DFT results

We ran r²SCAN+rVV10 on I-4 Ti3Ge(101) on R-3c InF3(01-12) (remark: this method failed a lab check: work of separation) and found that its W_sep is 3.70 J/m2. When orthorhombic platinum dioxide (110) on a cubic lanthanum aluminate (110) substrate is calculated with r²SCAN+rVV10, the W_sep is 2.16 J/m2, the minimum distance across the interface d_min is 2.01 Å and the interface dipole is 2.05 eV. When orthorhombic YGe(111) on an indium monoselenide (0001) (P6_3/mmc) substrate is calculated with r²SCAN+rVV10, the minimum distance across the interface d_min is 2.92 Å and the interface dipole is -0.50 eV. We ran r²SCAN+rVV10 on rhombohedral RbTbSe2(10-11) on an orthorhombic silver thioarsenate (110) substrate and found that its W_sep is 0.49 J/m2, its minimum distance across the interface d_min is 2.54 Å and its interface dipole is -1.20 eV. When antiperovskite K3OI(100) on a cubic yttrium nitride (100) substrate is calculated with r²SCAN+rVV10, the W_sep is 0.84 J/m2, the minimum distance across the interface d_min is 2.19 Å and the interface dipole is -1.99 eV. We ran r²SCAN+rVV10 on Y(0001) on BeO(10−10) (wurtzite structure) and found that its metal–substrate distance is 2.49 Å. When In0.5625Al0.4375As0.5Sb0.5/aluminum antimonide, pseudomorphic on GaP0.0625Sb0.9375(001) is calculated with HSE06 + SOC, the CBM of AlSb relative to In0.5625Al0.4375As0.5Sb0.5 is 0.514 eV, the VBM of In0.5625Al0.4375As0.5Sb0.5 relative to AlSb is -0.047 eV, the theoretical band gap of In0.5625Al0.4375As0.5Sb0.5 is 0.922 eV and the theoretical band gap of AlSb is 1.389 eV. When titanium nitride (001)/molybdenum dioxide (−101) (tugarinovite type) is calculated with r²SCAN+rVV10 (remark: this method failed its lab check), the W_sep is 1.87 J/m2 and the work of adhesion Wad (at most 2γ_metal) is 1.87 J/m2. When crystalline NiPt/amorphous zirconia, with 4.5 O/nm² at the interface is calculated with r²SCAN (remark: a learned potential made the glass), the metal work function after separation from the dielectric is 6.098 eV and the work per unit area to separate the interface without relaxation is 1.819 J/m2. When tungsten(110)/zirconium silicate (100) (zircon type) is calculated with r²SCAN+rVV10, the metal–substrate distance is 1.98 Å. We ran r²SCAN+rVV10 on P63/mmc Dy(10-11) on R-3m CaGa2As2(11-20) (remark: this method failed a lab check: work of separation) and found that its W_sep is 2.24 J/m2. When amorphous B0.9Si0.1O1.13N0.28/gallium arsenide is calculated with dielectric-dependent PBE0 (remark: a learned potential made the glass; this method failed its lab check), the theoretical forbidden gap width of the dielectric is 8.468 eV. When tetragonal InGaP2(100) [zincblende (110)] on a tetragonal RuIn3(101) substrate is calculated with r²SCAN+rVV10, the W_sep is 1.51 J/m2, the minimum distance across the interface d_min is 2.41 Å and the interface dipole is 0.51 eV. We ran r²SCAN+rVV10 with HSE06 band edges on monoclinic vanadium pentoxide (001) with a hexagonal molybdenum disulfide (0001) overlayer and found that its VBM of MoS2 relative to V2O5 is 2.53 eV and its CBM of MoS2 relative to V2O5 is 1.15 eV. When orthorhombic lead zirconate (001) (distorted by relaxation) on a fcc silver(100) substrate is calculated with r²SCAN+rVV10 (remark: it rests on a soft mode; an idealized interface; this method failed its lab check), the relaxed-ion A/C of the interface is 0.7 m²/F and the ΔEOT (relaxed ions) is 0.2 Å. We ran r²SCAN with HSE06 band edges on Zr2Ag on Si(001) (remark: this method failed its lab check) and found that its electron injection barrier is 0.26 eV and its hole injection barrier is 0.86 eV. We ran r²SCAN+rVV10 on bcc vanadium(100) on an orthorhombic tetraindium triselenide (010) substrate (remark: this method failed a lab check: work of separation) and found that its W_sep is 2.33 J/m2. We ran r²SCAN on substitutional O on the As site at the As-terminated Al(001)/GaAs(001) interface (1.56×10¹⁴ cm⁻²) (remark: a nearly equal site gives another shift; an idealized interface; this method failed its lab check on Si and Ge) and found that its energy difference ΔE (As site in the bulk-like region of GaAs minus main interfacial site) is 1.26 eV, its E(As site, 7th GaAs atomic layer) − E(main interface site) is 1.21 eV, its energy difference (As site in the 3rd atomic plane of GaAs minus main interface site) is 0.91 eV and its energy change on moving the impurity from the main interface site to the As site in the first atomic layer of GaAs is 0.00 eV. When InSb0.375P0.625/InSb0.5P0.5, pseudomorphic on GaSb(001) is calculated with HSE06 + SOC, the CBM of InSb0.5P0.5 relative to InSb0.375P0.625 is 0.059 eV, the VBM of InSb0.375P0.625 relative to InSb0.5P0.5 is -0.107 eV, the theoretical band gap of InSb0.375P0.625 is 0.531 eV and the theoretical band gap of InSb0.5P0.5 is 0.483 eV. We ran r²SCAN on TaPd3 on c-BN(001) and found that its interfacial energy is 4.06 J/m2. When the arsenic(01-12)/1L palladium diselenide junction is calculated with r²SCAN+rVV10 with HSE06 band edges (remark: this method failed a lab check: a barrier's change between two contacts, against spectra), the electron injection barrier is 0.873 eV and the hole injection barrier is 1.372 eV. We ran r²SCAN+rVV10 with HSE06 band edges on Cu(111) on AlN(10−10) (wurtzite structure) and found that its electron injection barrier is 3.14 eV. When I4/mcm Ta2Si(211) on F-43m AlSb(110) is calculated with r²SCAN+rVV10, the minimum distance across the interface d_min is 2.49 Å and the interface dipole is 0.16 eV. We ran r²SCAN+rVV10 on Rh(001) on SiC(10−10) (4H structure) (remark: this method failed its lab check) and found that its W_sep is 4.02 J/m2, its work of adhesion Wad (at most 2γ_metal) is 4.02 J/m2 and its wetting angle θ is 72 degrees. When ruthenium aluminide (110)/TiSi-terminated pentatitanium trisilicide (10−11) (Mn5Si3 type) is calculated with r²SCAN+rVV10 (remark: this method failed its lab check), the W_sep is 3.88 J/m2, the work of adhesion Wad (at most 2γ_metal) is 3.88 J/m2 and the wetting angle θ is 64 degrees. When Ni(111) on Ta2O5(110) (B-type pentoxide structure) is calculated with r²SCAN+rVV10 with HSE06 band edges, the electron injection barrier is 1.75 eV. When niobium(110)/yttrium orthosilicate (−111) (X2 oxyorthosilicate type) is calculated with r²SCAN+rVV10 with HSE06 band edges, the electron injection barrier is 2.19 eV. We ran r²SCAN on largely disordered Re3Y/amorphous alumina, with 2 O/nm² at the interface (remark: a learned potential made the glass) and found that its metal work function after separation from the dielectric is 3.170 eV and its work per unit area to separate the interface without relaxation is 3.856 J/m2. When the interface between cadmium and 3C-SiC(100) is calculated with r²SCAN, the interfacial energy is 1.81 J/m2. When Im-3m Fe(111) on P63/mmc InSe(0001) is calculated with r²SCAN+rVV10, the minimum distance across the interface d_min is 2.47 Å and the interface dipole is -0.84 eV. We ran a dielectric-dependent hybrid + SOC on β-Ga1.5Al0.5O3/β-In0.25Al0.75GaO3, pseudomorphic on β-In0.25Al0.75GaO3(010) (remark: this method failed a lab check: barrier for holes) and found that its VBM of β-Ga1.5Al0.5O3 relative to β-In0.25Al0.75GaO3 is 0.048 eV. We ran r²SCAN on Sc5Si3 on Si(001), with segregated Sr and found that its interfacial energy is 0.76 J/m2.